Computed values

At the r2SCAN level, Si (111) covered by Mg2Cu shows an interface energy of 0.65 J/m². According to r2SCAN, Si (100) covered by Ta2Si, with segregated La has an interface energy of 1.02 J/m². According to r2SCAN, diamond (100) covered by Pt has an interface energy of 3.42 J/m². At the r2SCAN level, diamond (100) covered by NbNi3 shows an interface energy of 4.25 J/m². At the r2SCAN level, ZnSe (001) covered by TiAl shows an interface energy of 0.31 J/m². According to r2SCAN, α-Ga2O3 (0001) covered by PdSb2 has an interface energy of 1.54 J/m². At the r2SCAN level, AlAs (001) covered by ScGe shows an interface energy of -0.14 J/m². According to r2SCAN, Ge (111) covered by BaSi has an interface energy of -0.34 J/m². At the r2SCAN level, GaN (000-1) covered by Sc3In shows an interface energy of -2.19 J/m². At the r2SCAN level, ZnO (000-1) covered by V2Ga5 shows an interface energy of 1.28 J/m². At the r2SCAN level, 4H-SiC (000-1) covered by LaOs2 shows an interface energy of 1.34 J/m². At the r2SCAN level, WSi2 on Si(110), with segregated Pd shows an interface energy of 1.30 J/m². According to r2SCAN, 4H-SiC (000-1) covered by ScGe has an interface energy of 1.72 J/m². At the r2SCAN level, diamond (100) covered by La shows an interface energy of 2.03 J/m². According to r2SCAN, Ge (110) covered by Y3Si5 has an interface energy of -0.03 J/m². According to r2SCAN, Cd2SeTe (001) covered by Au2Ga has an interface energy of 0.52 J/m².